Relaxed structures from a DFT study of interstitial B at the Si core of the basal 30° Shockley partial in SiC (P63mc)

They can include metastable forms and reference structures, such as a clean host or a free molecule. Learned potentials proposed many of the starting structures, and made any amorphous part.

The defect in the perfect supercell (BC448Si448, charge -1), relaxed in r2SCAN:
897
Lattice="18.6574 -20.1532 -1.5388 18.6574 20.1532 1.5388 0 0 12.3107" pbc="T T T"
Si 17.714 -17.552 -0.071
C 17.741 -15.679 -0.044
Si 15.975 -15.092 -0.021
Si 21.311 -15.14 0.021
C 15.98 -13.209 -0.009
C 21.321 -13.237 0.004
Si 14.209 -12.587 -0.006
Si 19.547 -12.6 -0.003
Si 24.877 -12.599 0.003
C 14.212 -10.695 -0.002
C 19.547 -10.702 -0.002
C 24.878 -10.702 0.001
Si 10.662 -10.076 0
Si 15.993 -10.077 -0.002
Si 21.324 -10.082 0
Si 26.654 -10.08 0.002
C 10.664 -8.189 0.002
C 15.994 -8.188 0
C 21.324 -8.191 0
C 26.654 -8.19 0.001
Si 7.11 -7.556 0.005
Si 12.441 -7.557 0.001
Si 17.771 -7.559 0
Si 23.1 -7.561 0
Si 28.43 -7.559 0
C 7.111 -5.663 0.008
C 12.444 -5.663 0.003
C 17.773 -5.664 0.001
C 23.101 -5.665 -0.001
C 28.429 -5.664 -0.002
Si 5.332 -5.034 0.012
Si 10.667 -5.039 0.006
Si 15.996 -5.04 0.002
Si 21.324 -5.041 0
Si 26.652 -5.041 -0.002
Si 31.982 -5.04 -0.004
C 10.671 -3.151 0.008
C 15.998 -3.151 0.003
C 21.324 -3.152 0
C 26.65 -3.152 -0.004
C 31.975 -3.153 -0.01
C 5.333 -3.149 0.016
Si 3.551 -2.504 0.022
Si 8.893 -2.519 0.011
Si 14.222 -2.52 0.005
Si 19.548 -2.521 0.001
Si 24.874 -2.521 -0.002
Si 30.199 -2.52 -0.009
C 3.542 -0.619 0.048
C 8.902 -0.626 0.013
C 14.225 -0.625 0.007
C 19.548 -0.626 0.002
C 24.871 -0.626 -0.003
C 30.178 -0.626 -0.019
C 35.507 -0.62 -0.033
Si 5.322 -0.005 0.028
Si 10.673 -0.002 0.01
Si 15.998 -0.001 0.005
Si 21.323 -0.002 0
C 18.54 -18.117 1.446
C 0.846 -0.64 1.397
C 15.099 -15.732 1.524
Si 18.66 -15.134 1.526
C 13.323 -13.224 1.533
C 18.656 -13.232 1.533
C 23.992 -13.225 1.541
Si 16.881 -12.597 1.532
Si 22.21 -12.604 1.54
C 11.549 -10.7 1.538
C 16.881 -10.7 1.536
C 22.212 -10.705 1.539
Si 13.326 -10.075 1.538
Si 18.659 -10.08 1.537
Si 23.988 -10.082 1.54
C 8 -8.191 1.542
C 13.329 -8.187 1.54
C 18.659 -8.19 1.538
C 23.989 -8.191 1.539
C 29.319 -8.189 1.539
Si 9.776 -7.558 1.542
Si 15.106 -7.558 1.539
Si 20.436 -7.561 1.539
Si 25.765 -7.56 1.539
C 9.78 -5.664 1.544
C 15.108 -5.663 1.541
C 20.436 -5.665 1.539
C 25.765 -5.665 1.537
C 31.094 -5.663 1.537
Si 8.002 -5.04 1.547
Si 13.332 -5.04 1.542
Si 18.66 -5.041 1.54
Si 23.988 -5.042 1.538
Si 29.318 -5.04 1.536
C 8.007 -3.153 1.549
C 13.335 -3.151 1.544
C 18.661 -3.152 1.54
C 23.987 -3.152 1.537
C 29.314 -3.151 1.533
Si 11.557 -2.52 1.546
Si 16.885 -2.52 1.542
Si 22.211 -2.521 1.538
Si 27.538 -2.52 1.535
Si 32.861 -2.518 1.527
C 11.562 -0.625 1.548
C 16.886 -0.625 1.543
C 22.21 -0.626 1.539
C 27.532 -0.626 1.533
C 32.807 -0.624 1.499
Si 8.01 -0.002 1.549
Si 13.335 -0.001 1.545
Si 18.66 -0.002 1.541
Si 23.985 -0.002 1.537
Si 29.307 -0.001 1.528
Si 34.559 0.009 1.473
C 13.335 1.888 1.545
C 18.66 1.887 1.541
C 23.985 1.887 1.536
C 29.308 1.888 1.528
C 34.607 1.905 1.497
Si 9.779 2.518 1.548
Si 15.109 2.519 1.543
Si 20.436 2.519 1.54
Si 25.762 2.518 1.534
Si 31.085 2.52 1.524
C 9.779 4.413 1.545
C 15.108 4.413 1.543
C 20.436 4.413 1.54
C 25.763 4.413 1.535
C 31.089 4.416 1.528
Si 7.999 5.034 1.546
Si 13.33 5.037 1.544
Si 18.659 5.038 1.541
Si 23.987 5.037 1.538
Si 29.315 5.038 1.532
C 7.999 6.925 1.543
C 13.33 6.926 1.543
C 18.659 6.926 1.542
C 23.987 6.925 1.539
C 29.316 6.927 1.535
Si 11.552 7.556 1.543
Si 16.882 7.558 1.542
Si 22.212 7.558 1.541
Si 27.541 7.557 1.537
C 11.551 9.451 1.541
C 16.882 9.452 1.542
C 22.212 9.452 1.543
C 27.542 9.451 1.54
Si 13.328 10.076 1.541
Si 18.659 10.078 1.544
Si 23.989 10.077 1.543
C 13.327 11.964 1.54
C 18.658 11.965 1.546
C 23.99 11.964 1.545
Si 15.104 12.596 1.541
Si 20.436 12.599 1.546
C 15.101 14.489 1.539
C 20.434 14.492 1.549
Si 18.654 15.114 1.544
C 18.647 16.993 1.542
Si 16.872 17.635 1.53
Si 20.41 -17.759 1.58
C 20.427 -15.781 1.55
Si 6.228 -2.521 1.554
C 6.244 -0.628 1.551
Si 2.618 0.003 1.641
C 2.659 1.88 1.557
C 8.007 1.887 1.55
Si 4.433 2.507 1.563
C 4.442 4.407 1.551
Si 37.01 0.176 2.682
C 35.387 -0.626 3.005
Si 17.745 -17.627 3.055
C 17.761 -15.732 3.076
Si 15.99 -15.113 3.068
Si 21.319 -15.137 3.074
C 15.989 -13.224 3.071
C 21.323 -13.235 3.078
Si 14.214 -12.595 3.072
Si 19.547 -12.603 3.071
Si 24.878 -12.599 3.081
C 14.215 -10.7 3.075
C 19.547 -10.703 3.075
C 24.878 -10.702 3.079
Si 10.662 -10.077 3.078
Si 15.993 -10.078 3.075
Si 21.324 -10.082 3.077
Si 26.654 -10.08 3.08
C 10.664 -8.19 3.08
C 15.994 -8.189 3.077
C 21.324 -8.191 3.078
C 26.654 -8.19 3.078
Si 7.113 -7.561 3.083
Si 12.441 -7.557 3.079
Si 17.771 -7.559 3.077
Si 23.1 -7.561 3.078
Si 28.43 -7.559 3.078
C 7.12 -5.671 3.085
C 12.444 -5.663 3.081
C 17.772 -5.664 3.078
C 23.1 -5.665 3.077
C 28.429 -5.664 3.076
Si 5.343 -5.047 3.089
Si 10.667 -5.04 3.083
Si 15.996 -5.04 3.079
Si 21.324 -5.042 3.077
Si 26.653 -5.041 3.076
Si 31.983 -5.037 3.076
C 5.352 -3.169 3.094
C 10.672 -3.152 3.085
C 15.998 -3.151 3.081
C 21.324 -3.152 3.077
C 26.651 -3.152 3.074
C 31.979 -3.149 3.071
Si 3.576 -2.534 3.101
Si 8.894 -2.52 3.088
Si 14.221 -2.52 3.083
Si 19.548 -2.521 3.079
Si 24.875 -2.521 3.075
Si 30.202 -2.519 3.072
C 3.632 -0.664 3.109
C 8.902 -0.626 3.089
C 14.223 -0.625 3.084
C 19.548 -0.626 3.079
C 24.872 -0.626 3.075
C 30.192 -0.624 3.069
Si 5.368 -0.013 3.096
Si 10.672 -0.002 3.087
Si 15.997 -0.001 3.082
Si 21.323 -0.002 3.078
Si 26.648 -0.002 3.073
Si 31.967 0.001 3.063
C 5.343 1.884 3.099
C 10.672 1.888 3.086
C 15.997 1.887 3.082
C 21.323 1.887 3.078
C 26.648 1.887 3.072
C 31.971 1.89 3.063
Si 7.115 2.516 3.09
Si 12.445 2.519 3.084
Si 17.772 2.519 3.08
Si 23.099 2.518 3.076
Si 28.425 2.519 3.07
Si 33.749 2.525 3.055
C 7.116 4.413 3.085
C 12.444 4.414 3.083
C 17.772 4.413 3.08
C 23.099 4.413 3.076
C 28.426 4.414 3.071
Si 5.335 5.037 3.084
Si 10.665 5.037 3.083
Si 15.995 5.038 3.081
Si 21.323 5.037 3.078
Si 26.651 5.037 3.074
Si 31.98 5.04 3.067
C 10.665 6.926 3.082
C 15.994 6.926 3.081
C 21.323 6.925 3.08
C 26.652 6.926 3.076
Si 8.886 7.555 3.082
Si 14.217 7.558 3.081
Si 19.547 7.558 3.081
Si 24.876 7.557 3.078
Si 30.205 7.558 3.074
C 8.886 9.451 3.08
C 14.217 9.452 3.08
C 19.547 9.451 3.082
C 24.878 9.45 3.08
Si 10.662 10.075 3.08
Si 15.994 10.078 3.081
Si 21.324 10.077 3.082
Si 26.655 10.075 3.079
C 15.994 11.966 3.081
C 21.324 11.964 3.084
Si 12.438 12.595 3.078
Si 17.771 12.602 3.086
Si 23.101 12.598 3.085
C 17.77 14.498 3.09
C 23.101 14.491 3.089
Si 15.991 15.117 3.077
Si 21.321 15.123 3.09
C 15.985 17.002 3.071
C 21.318 17.01 3.096
Si 19.53 17.644 3.078
B 1.054 -0.038 3.807
C 18.668 -18.285 4.587
Si 20.458 -17.636 4.636
C 15.097 -15.739 4.605
C 20.431 -15.738 4.626
Si 18.658 -15.115 4.609
C 13.324 -13.226 4.611
C 18.657 -13.224 4.612
C 23.993 -13.225 4.622
Si 16.882 -12.596 4.61
Si 22.212 -12.603 4.616
C 11.55 -10.701 4.616
C 16.881 -10.7 4.613
C 22.213 -10.704 4.616
Si 13.328 -10.078 4.615
Si 18.66 -10.08 4.613
Si 23.989 -10.081 4.618
C 8 -8.192 4.621
C 13.329 -8.189 4.617
C 18.659 -8.19 4.616
C 23.989 -8.191 4.617
C 29.319 -8.189 4.617
Si 9.777 -7.559 4.62
Si 15.106 -7.558 4.617
Si 20.436 -7.561 4.616
Si 25.765 -7.56 4.617
C 9.782 -5.666 4.622
C 15.108 -5.663 4.618
C 20.436 -5.665 4.616
C 25.765 -5.665 4.615
C 31.094 -5.663 4.615
Si 8.005 -5.041 4.625
Si 13.332 -5.04 4.62
Si 18.66 -5.041 4.617
Si 23.988 -5.042 4.615
Si 29.318 -5.04 4.614
C 8.012 -3.155 4.628
C 13.335 -3.151 4.622
C 18.66 -3.152 4.618
C 23.987 -3.152 4.615
C 29.314 -3.151 4.611
Si 6.235 -2.522 4.633
Si 11.558 -2.52 4.624
Si 16.884 -2.52 4.619
Si 22.211 -2.521 4.616
Si 27.539 -2.521 4.613
Si 32.869 -2.516 4.611
C 6.257 -0.628 4.641
C 11.562 -0.625 4.626
C 16.885 -0.625 4.62
C 22.21 -0.626 4.616
C 27.534 -0.626 4.612
C 32.856 -0.623 4.607
Si 8.018 -0.001 4.633
Si 13.334 -0.001 4.623
Si 18.66 -0.002 4.619
Si 23.985 -0.002 4.614
Si 29.31 -0.001 4.609
Si 34.636 0.005 4.598
C 8.013 1.889 4.629
C 13.335 1.888 4.623
C 18.66 1.887 4.619
C 23.985 1.887 4.614
C 29.311 1.888 4.608
C 34.63 1.89 4.601
Si 9.783 2.519 4.625
Si 15.109 2.519 4.621
Si 20.435 2.519 4.617
Si 25.762 2.519 4.612
Si 31.089 2.519 4.604
C 4.46 4.428 4.624
C 9.781 4.414 4.623
C 15.108 4.414 4.62
C 20.435 4.413 4.617
C 25.763 4.413 4.613
C 31.091 4.415 4.606
Si 8.001 5.036 4.624
Si 13.331 5.037 4.621
Si 18.659 5.038 4.619
Si 23.987 5.037 4.615
Si 29.316 5.038 4.61
C 8 6.926 4.621
C 13.33 6.926 4.62
C 18.659 6.926 4.619
C 23.988 6.925 4.617
C 29.316 6.926 4.613
Si 11.552 7.557 4.62
Si 16.882 7.558 4.62
Si 22.212 7.557 4.618
Si 27.541 7.557 4.615
C 11.552 9.452 4.619
C 16.882 9.452 4.62
C 22.213 9.45 4.62
C 27.542 9.451 4.618
Si 13.328 10.076 4.619
Si 18.659 10.077 4.621
Si 23.99 10.074 4.619
C 13.327 11.964 4.617
C 18.659 11.963 4.622
C 23.993 11.96 4.62
Si 15.104 12.598 4.619
Si 20.435 12.598 4.623
C 15.102 14.491 4.617
C 20.436 14.491 4.629
Si 18.661 15.134 4.632
C 18.665 17.042 4.65
Si 16.872 17.647 4.609
Si 2.799 0.023 4.669
C 2.73 1.925 4.691
Si 4.474 2.537 4.651
C 1.154 -0.823 5.045
Si 17.773 -17.64 6.13
C 17.766 -15.742 6.143
Si 15.991 -15.118 6.142
C 15.991 -13.227 6.148
Si 14.215 -12.596 6.15
Si 19.548 -12.597 6.15
C 31.979 -3.151 6.149
Si 30.204 -2.52 6.15
C 30.197 -0.625 6.148
C 35.549 -0.632 6.129
Si 31.974 -0.001 6.143
C 26.648 1.887 6.15
C 31.973 1.889 6.144
Si 28.424 2.519 6.147
Si 33.752 2.518 6.14
C 28.426 4.414 6.148
Si 31.981 5.038 6.146
Si 21.323 -15.12 6.159
C 21.325 -13.228 6.157
Si 24.878 -12.598 6.16
C 14.216 -10.701 6.153
C 19.548 -10.701 6.152
C 24.879 -10.702 6.158
Si 10.662 -10.078 6.156
Si 15.994 -10.078 6.152
Si 21.325 -10.081 6.155
Si 26.654 -10.08 6.158
C 10.665 -8.19 6.158
C 15.994 -8.189 6.155
C 21.324 -8.19 6.155
C 26.654 -8.19 6.156
Si 7.113 -7.56 6.161
Si 12.441 -7.558 6.157
Si 17.771 -7.559 6.154
Si 23.101 -7.561 6.155
Si 28.43 -7.559 6.155
C 7.119 -5.668 6.165
C 12.445 -5.664 6.159
C 17.772 -5.664 6.156
C 23.1 -5.665 6.154
C 28.429 -5.664 6.153
Si 5.342 -5.041 6.167
Si 10.668 -5.04 6.161
Si 15.996 -5.04 6.157
Si 21.324 -5.042 6.155
Si 26.653 -5.041 6.153
Si 31.984 -5.039 6.153
C 5.355 -3.159 6.174
C 10.673 -3.152 6.164
C 15.997 -3.151 6.158
C 21.324 -3.152 6.155
C 26.65 -3.152 6.152
Si 3.583 -2.508 6.174
Si 8.897 -2.52 6.168
Si 14.221 -2.52 6.161
Si 19.548 -2.521 6.156
Si 24.875 -2.521 6.153
C 3.673 -0.62 6.227
C 8.907 -0.625 6.173
C 14.223 -0.625 6.162
C 19.547 -0.626 6.157
C 24.872 -0.626 6.153
Si 0.025 -0.029 6.23
Si 5.402 0.003 6.201
Si 10.675 -0.001 6.167
Si 15.997 -0.001 6.16
Si 21.322 -0.002 6.155
Si 26.647 -0.002 6.15
C 5.371 1.893 6.182
C 10.674 1.889 6.165
C 15.997 1.887 6.159
C 21.322 1.887 6.155
Si 7.131 2.52 6.173
Si 12.446 2.519 6.162
Si 17.772 2.519 6.158
Si 23.098 2.519 6.153
C 7.12 4.417 6.165
C 12.445 4.414 6.161
C 17.772 4.413 6.158
C 23.099 4.413 6.154
Si 5.338 5.038 6.163
Si 10.666 5.037 6.162
Si 15.995 5.037 6.159
Si 21.323 5.037 6.156
Si 26.651 5.037 6.151
C 10.665 6.927 6.16
C 15.994 6.926 6.159
C 21.323 6.925 6.157
C 26.652 6.926 6.154
Si 8.886 7.556 6.16
Si 14.217 7.557 6.159
Si 19.547 7.557 6.158
Si 24.876 7.557 6.156
Si 30.206 7.557 6.152
C 24.877 9.45 6.158
C 8.886 9.451 6.158
C 14.216 9.452 6.158
C 19.547 9.45 6.159
Si 10.662 10.075 6.157
Si 15.993 10.076 6.158
Si 21.324 10.075 6.159
Si 26.655 10.075 6.158
C 15.993 11.964 6.158
C 21.326 11.961 6.161
Si 12.439 12.596 6.156
Si 17.77 12.596 6.16
Si 23.108 12.588 6.163
C 17.769 14.489 6.164
C 23.118 14.472 6.167
Si 15.993 15.117 6.156
Si 21.344 15.094 6.17
C 15.988 17.006 6.151
C 21.363 16.958 6.176
Si 19.59 17.566 6.243
C 18.652 -18.261 7.679
Si 20.437 -17.641 7.706
C 15.096 -15.737 7.679
C 20.434 -15.741 7.699
Si 18.657 -15.117 7.682
C 13.324 -13.225 7.688
C 18.658 -13.225 7.687
C 23.991 -13.229 7.699
Si 16.882 -12.596 7.687
Si 22.213 -12.6 7.696
C 11.55 -10.701 7.694
C 16.882 -10.699 7.691
C 22.213 -10.703 7.695
Si 13.328 -10.077 7.692
Si 18.66 -10.077 7.691
Si 23.989 -10.081 7.696
C 8 -8.191 7.7
C 13.329 -8.188 7.695
C 18.659 -8.188 7.693
C 23.989 -8.19 7.695
C 29.319 -8.19 7.695
Si 9.777 -7.558 7.698
Si 15.106 -7.558 7.694
Si 20.436 -7.56 7.694
Si 25.765 -7.56 7.694
C 9.781 -5.665 7.701
C 15.108 -5.663 7.696
C 20.436 -5.664 7.694
C 25.764 -5.665 7.692
C 31.093 -5.664 7.692
Si 8.004 -5.04 7.703
Si 13.332 -5.039 7.698
Si 18.66 -5.041 7.695
Si 23.988 -5.041 7.693
Si 29.317 -5.041 7.691
C 8.013 -3.154 7.708
C 13.335 -3.151 7.7
C 18.661 -3.152 7.695
C 23.986 -3.152 7.692
C 29.314 -3.152 7.688
Si 6.238 -2.518 7.713
Si 11.558 -2.52 7.703
Si 16.884 -2.52 7.697
Si 22.211 -2.521 7.693
Si 27.538 -2.521 7.69
Si 32.871 -2.521 7.687
C 6.272 -0.626 7.737
C 11.563 -0.625 7.706
C 16.885 -0.625 7.698
C 22.209 -0.626 7.693
C 27.533 -0.626 7.688
C 32.867 -0.625 7.678
Si 2.693 -0.009 7.716
Si 8.028 -0.001 7.721
Si 13.335 -0.001 7.702
Si 18.66 -0.002 7.696
Si 23.984 -0.002 7.691
Si 29.309 -0.001 7.684
Si 34.65 -0.003 7.672
C 2.675 1.883 7.719
C 8.019 1.889 7.713
C 13.335 1.888 7.701
C 18.66 1.887 7.696
C 23.984 1.887 7.691
C 29.309 1.888 7.684
C 34.646 1.887 7.674
Si 4.453 2.513 7.707
Si 9.786 2.519 7.707
Si 15.109 2.519 7.699
Si 20.435 2.519 7.695
Si 25.76 2.519 7.689
Si 31.087 2.52 7.68
C 4.447 4.412 7.701
C 9.782 4.415 7.702
C 15.108 4.413 7.698
C 20.436 4.413 7.695
C 25.762 4.413 7.69
C 31.089 4.415 7.683
Si 8.002 5.037 7.703
Si 13.331 5.037 7.699
Si 18.659 5.037 7.696
Si 23.987 5.037 7.693
Si 29.315 5.038 7.687
C 8 6.927 7.7
C 13.329 6.926 7.698
C 18.659 6.925 7.697
C 23.987 6.925 7.695
C 29.316 6.927 7.69
Si 11.552 7.557 7.699
Si 16.882 7.557 7.697
Si 22.211 7.557 7.696
Si 27.541 7.557 7.693
C 22.212 9.45 7.698
C 11.551 9.451 7.697
C 16.881 9.45 7.697
C 27.542 9.451 7.696
Si 13.328 10.075 7.697
Si 18.659 10.075 7.698
Si 23.99 10.074 7.699
C 13.327 11.964 7.695
C 18.658 11.961 7.7
C 23.993 11.958 7.702
Si 15.105 12.595 7.696
Si 20.439 12.591 7.703
C 15.103 14.49 7.695
C 20.439 14.478 7.707
Si 18.655 15.088 7.718
C 18.649 16.952 7.738
Si 16.888 17.624 7.69
C 0.9 -0.628 7.762
Si 17.759 -17.621 9.205
C 17.76 -15.728 9.215
Si 15.985 -15.109 9.217
Si 21.32 -15.122 9.241
C 15.989 -13.221 9.225
C 21.323 -13.229 9.234
Si 14.213 -12.593 9.227
Si 19.549 -12.592 9.225
Si 24.876 -12.601 9.238
C 14.215 -10.698 9.231
C 19.548 -10.697 9.228
C 24.878 -10.704 9.235
Si 10.662 -10.077 9.233
Si 15.993 -10.076 9.23
Si 21.325 -10.08 9.233
Si 26.654 -10.08 9.235
C 10.664 -8.189 9.236
C 15.994 -8.188 9.232
C 21.325 -8.19 9.233
C 26.653 -8.191 9.233
Si 7.11 -7.557 9.239
Si 12.441 -7.557 9.234
Si 17.771 -7.559 9.233
Si 23.101 -7.56 9.233
Si 28.43 -7.56 9.233
C 7.113 -5.664 9.241
C 12.444 -5.663 9.237
C 17.773 -5.663 9.234
C 23.101 -5.665 9.232
C 28.428 -5.665 9.23
Si 5.335 -5.036 9.243
Si 10.667 -5.039 9.239
Si 15.996 -5.04 9.235
Si 21.324 -5.041 9.233
Si 26.652 -5.041 9.231
Si 31.982 -5.04 9.23
C 5.34 -3.151 9.248
C 10.673 -3.152 9.243
C 15.998 -3.151 9.236
C 21.324 -3.152 9.233
C 26.649 -3.153 9.229
C 31.977 -3.152 9.225
Si 8.896 -2.519 9.247
Si 14.222 -2.52 9.239
Si 19.548 -2.521 9.234
Si 24.874 -2.521 9.23
Si 30.202 -2.52 9.225
C 14.224 -0.625 9.24
C 19.547 -0.626 9.235
C 24.87 -0.626 9.229
C 30.196 -0.625 9.22
C 35.531 -0.624 9.216
Si 0.002 0.003 9.242
Si 10.677 -0.001 9.249
Si 15.998 -0.001 9.238
Si 21.322 -0.002 9.233
Si 26.645 -0.002 9.226
Si 31.974 0 9.214
C 10.675 1.888 9.245
C 15.998 1.888 9.237
C 21.323 1.887 9.233
C 26.645 1.887 9.226
C 31.974 1.89 9.215
Si 7.115 2.516 9.247
Si 12.447 2.519 9.241
Si 17.772 2.519 9.236
Si 23.098 2.518 9.231
Si 28.421 2.52 9.222
Si 33.754 2.521 9.21
C 7.112 4.413 9.242
C 12.445 4.414 9.239
C 17.772 4.413 9.236
C 23.099 4.413 9.232
C 28.424 4.414 9.225
Si 5.331 5.032 9.241
Si 10.666 5.037 9.241
Si 15.995 5.037 9.237
Si 21.323 5.037 9.234
Si 26.65 5.038 9.229
Si 31.979 5.039 9.221
C 10.665 6.926 9.238
C 15.994 6.925 9.237
C 21.323 6.925 9.235
C 26.651 6.926 9.232
Si 8.886 7.556 9.239
Si 14.217 7.556 9.237
Si 19.547 7.557 9.236
Si 24.876 7.557 9.234
Si 30.206 7.558 9.229
C 14.216 9.45 9.236
C 19.547 9.45 9.237
C 24.878 9.45 9.237
C 8.886 9.451 9.236
Si 10.662 10.074 9.236
Si 15.992 10.073 9.236
Si 21.325 10.075 9.238
Si 26.654 10.076 9.236
C 15.99 11.959 9.236
C 21.326 11.96 9.241
Si 12.438 12.595 9.233
Si 17.768 12.586 9.243
Si 23.103 12.596 9.24
C 23.106 14.488 9.243
Si 15.992 15.111 9.236
Si 21.328 15.117 9.242
C 15.989 16.999 9.23
C 21.332 17.005 9.247
Si 3.561 -2.514 9.251
C 3.572 -0.624 9.267
C 8.91 -0.626 9.257
Si 5.347 -0.004 9.258
C 5.341 1.887 9.252
C 17.763 14.47 9.25
Si 19.551 17.631 9.255
C 18.635 -18.247 10.74
C 0.886 -0.624 10.747
Si 34.629 0.004 10.743
C 34.634 1.895 10.748
Si 20.426 -17.64 10.789
C 15.087 -15.728 10.751
C 20.426 -15.739 10.778
Si 18.653 -15.095 10.751
C 13.32 -13.221 10.765
C 18.659 -13.211 10.759
C 23.989 -13.231 10.777
Si 16.88 -12.59 10.764
Si 22.209 -12.605 10.777
C 11.549 -10.699 10.771
C 16.88 -10.696 10.768
C 22.212 -10.705 10.773
Si 13.326 -10.075 10.77
Si 18.66 -10.079 10.769
Si 23.988 -10.082 10.773
C 7.999 -8.189 10.777
C 13.329 -8.187 10.772
C 18.66 -8.189 10.771
C 23.988 -8.191 10.772
C 29.318 -8.19 10.772
Si 9.775 -7.557 10.775
Si 15.106 -7.558 10.772
Si 20.436 -7.56 10.772
Si 25.765 -7.56 10.772
C 9.778 -5.663 10.778
C 15.109 -5.663 10.774
C 20.437 -5.664 10.772
C 25.764 -5.665 10.77
C 31.092 -5.665 10.769
Si 8 -5.037 10.781
Si 13.332 -5.04 10.775
Si 18.66 -5.041 10.773
Si 23.988 -5.041 10.771
Si 29.316 -5.041 10.768
C 8.004 -3.151 10.784
C 13.335 -3.151 10.778
C 18.661 -3.152 10.773
C 23.987 -3.152 10.77
C 29.312 -3.153 10.764
Si 6.223 -2.517 10.79
Si 11.559 -2.52 10.781
Si 16.885 -2.52 10.775
Si 22.211 -2.521 10.771
Si 27.537 -2.521 10.766
Si 32.866 -2.519 10.762
C 6.229 -0.625 10.799
C 11.566 -0.625 10.784
C 16.886 -0.625 10.776
C 22.209 -0.626 10.771
C 27.528 -0.626 10.762
C 32.852 -0.623 10.752
Si 2.67 -0.004 10.804
Si 8.004 -0.003 10.791
Si 13.337 -0.001 10.78
Si 18.66 -0.002 10.774
Si 23.985 -0.002 10.769
Si 29.302 -0.001 10.756
C 2.663 1.886 10.79
C 8.005 1.887 10.787
C 13.336 1.888 10.779
C 18.66 1.887 10.774
C 23.985 1.887 10.769
C 29.305 1.889 10.758
Si 4.442 2.512 10.79
Si 9.779 2.517 10.783
Si 15.11 2.519 10.777
Si 20.436 2.519 10.772
Si 25.761 2.519 10.767
Si 31.081 2.522 10.752
C 4.442 4.41 10.781
C 9.778 4.413 10.779
C 15.109 4.414 10.776
C 20.436 4.413 10.773
C 25.762 4.413 10.768
C 31.086 4.417 10.758
Si 7.997 5.034 10.781
Si 13.331 5.037 10.777
Si 18.66 5.037 10.774
Si 23.987 5.037 10.771
Si 29.313 5.039 10.763
C 7.998 6.925 10.777
C 13.33 6.926 10.776
C 18.659 6.925 10.775
C 23.987 6.925 10.773
C 29.315 6.928 10.768
Si 11.552 7.556 10.777
Si 16.882 7.557 10.775
Si 22.212 7.557 10.774
Si 27.54 7.558 10.77
C 11.551 9.451 10.775
C 16.882 9.45 10.775
C 22.212 9.45 10.777
C 27.542 9.452 10.774
Si 13.327 10.075 10.774
Si 18.66 10.074 10.777
Si 23.989 10.077 10.776
C 13.326 11.963 10.773
C 18.66 11.958 10.78
C 23.991 11.964 10.779
Si 15.103 12.594 10.774
Si 20.436 12.596 10.779
C 15.099 14.487 10.773
C 20.436 14.489 10.782
Si 18.656 15.11 10.782
C 18.654 16.994 10.786
Si 16.88 17.633 10.768
Si 37.294 0.009 12.235
Si 26.647 -0.002 12.305
Si 31.945 0.002 12.279
C 5.332 1.885 12.331
C 10.671 1.887 12.32
C 15.998 1.887 12.315
C 21.323 1.887 12.311
C 26.647 1.887 12.305
C 31.958 1.892 12.286
Si 7.107 2.513 12.325
Si 12.445 2.518 12.317
Si 17.773 2.519 12.313
Si 23.099 2.518 12.309
Si 28.423 2.519 12.301
Si 33.732 2.53 12.278
C 7.11 4.411 12.32
C 12.444 4.414 12.316
C 17.772 4.413 12.313
C 23.099 4.413 12.31
C 28.426 4.414 12.303
Si 5.327 5.029 12.323
Si 10.665 5.036 12.317
Si 15.995 5.037 12.315
Si 21.323 5.037 12.312
Si 26.651 5.038 12.307
Si 31.974 5.043 12.297
C 10.665 6.926 12.315
C 15.994 6.926 12.315
C 21.323 6.925 12.313
C 26.651 6.926 12.309
Si 8.886 7.555 12.315
Si 14.217 7.557 12.315
Si 19.547 7.557 12.314
Si 24.876 7.558 12.312
Si 30.204 7.56 12.306
C 8.886 9.451 12.313
C 14.216 9.451 12.313
C 19.547 9.451 12.316
C 24.877 9.452 12.314
Si 10.662 10.074 12.313
Si 15.993 10.075 12.314
Si 21.324 10.077 12.316
Si 26.654 10.077 12.313
C 15.992 11.962 12.313
C 21.325 11.964 12.318
Si 12.438 12.594 12.311
Si 17.769 12.593 12.316
Si 23.101 12.599 12.318
C 17.765 14.483 12.318
C 23.102 14.492 12.321
Si 15.99 15.113 12.31
Si 21.323 15.12 12.322
C 15.983 17 12.304
C 21.324 17.006 12.327
Si 19.543 17.636 12.319
